DFT results

BEEF-vdW gives tetragonal In₂Ni₂Co₂ZrHf (P4̄m2, No. 115) (remark: doubtful) a mixing energy relative to HfCoNiIn and ZrCoNiIn in the F4̄3m structure of 0.656 meV atom⁻¹.